Computed values

compound	system	functional	remark	activation barrier relative to the adsorbed state [eV]	E_TS − E_separated reactants [eV]	reverse reaction barrier [eV]
hydroxylated α-cristobalite SiO₂(101) surface with a single-silanol density of 4.9 OH/nm²	etch step (*O)2SiF2 + H2O(g) → (*O)SiF2(OH) + *OH (H2O breaking the Si-O back bond; once the site has reacted with 1 HF), A = 1.63 nm² per surface cell	RPBE//r²SCAN+rVV10	r2SCAN+rVV10 missed its lab check on barriers; a higher saddle may lie on the way	1.51	1.15	0.85